ScNi2Al in Fm-3m, Cu substituting for Ni, 1 in 16
functional: HSE12
electronic density of states near the Fermi level (within about 0.4 eV): 0.374 states/eV per atom

ordered MoVS2.5Se1.5 in Pm, #6, Nb substitutional on vanadium (Nb_V) (next to 1 S and 5 Se), 1 in 4
functional: GGA-PBEsol
electronic density of states near the Fermi level (within about 0.4 eV): 0.541 states/eV per atom